DFT results

Ba1 Bi3 Pt1 [Pmn21]
functional: r2SCAN
formation energy: -0.5 eV per atom